Computed values

Within HSE06 hybrid DFT, a lanthanum-on-zirconium substitution (La$_{Zr}$) in m-ZrO$_2$ (charge +1, spin 1, about C1 symmetry, nucleus: Zr with 7 O at 2.03 to 2.45 Å, 2.06 Å from the atom with the most spin) (remark: a lower, rearranged state exists; the isotropic part is numerically unsure by about 3 MHz; the isotropic part lacks core polarization) is found to have a ⁹¹Zr isotropic hyperfine coupling constant of 7.26 MHz. Within r2SCAN on HSE06 geometries, interstitial H next to interstitial O in HfZrO4 (Pc) (polar orthorhombic phase, Hf and Zr in alternate (001) planes, charge 0, spin 1/2, about C1 symmetry, nucleus: Zr with 8 O at 2.08 to 2.25 Å, 2.23 Å from the atom with the most spin) (remark: this charge is never the stable one; the isotropic part is numerically unsure by about 3 MHz; the isotropic part lacks core polarization; in a test radical the isotropic part was over 25% off the all-electron value) is found to have a ⁹¹Zr isotropic hyperfine coupling constant of 11.0 MHz.